DFT results

AgPbOBr in P4/nmm | r²SCAN+rVV10 | unit-cell edge length a 3.914 Å | lattice parameter c 13.80 Å | ρ$_{calc}$ 6.457 g/cm^3 | mean nearest-neighbour (NN) spacing 2.545 Å
Ti$_3$VO$_8$ in C222, no. 21 | r2SCAN meta-GGA | unit-cell edge length a 5.370 Å | lattice parameter b 9.416 Å | lattice parameter c 5.368 Å | ρ$_{calc}$ 3.946 g/cm^3 | mean nearest-neighbour (NN) spacing 1.925 Å | minimum first-shell coordination distance d$_{min}$ of O 1.908 Å